Simulation summary

Nb2GaC MAX phase [P63/mmc]
functional: r2SCAN, quasi-harmonic to first order
mean linear thermal expansion coefficient at 300 K from r2SCAN: 6.9 ×10⁻⁶ K⁻¹
mean linear CTE (300–1000 K, r2SCAN): 7.7 ×10⁻⁶ K⁻¹
r2SCAN-calculated mean Grüneisen constant at 300 K: 1.58
(∂P/∂T)_V at 300 K (r2SCAN): 3.79 MPa/K